Simulation summary

With GGA-PBEsol, we obtain for baddeleyite-type HfO2 a formation energy per atom of -3.69 eV/atom. As measured, it has a formation enthalpy of -1144.7 kJ/mol (monoclinic, 298 K).

With PET-OMAD-S+D3(BJ) (machine-learned potential), we obtain for rhombohedral ordered In0.5Ga0.5Se (R3m, No. 160) a formation energy per atom of -0.45 eV/atom.

With r²SCAN, we obtain for GeSiCSn (P-4m2) (remark: doubtful: it includes the strain energy of another functional's geometry) a formation energy per atom of 0.51 eV/atom.

Calculations on orthorhombic LaNaO6Zr2 (Amm2, No. 38) with GGA-PBEsol yield a formation energy per atom of -3.26 eV/atom.